Simulation summary

According to RPBE, S diffusion along the Σ13 (431)[-111] symmetric tilt grain boundary in fcc Cu (remark: the same calculation in r2SCAN missed its lab check; may depend on the cell's width) has a migration barrier of the S interstitial or interstitialcy (along [-111]) of 0.84 eV and a migration barrier of the S interstitial or interstitialcy (along [2-57]) of 0.96 eV.